Computed values

According to DFT-PBEsol, YScAl2N4 (R-3m) (remark: doubtful: the gap is so narrow that the bands may be inverted) has a reciprocal of the direction-averaged inverse hole effective mass of 0.408 mₑ.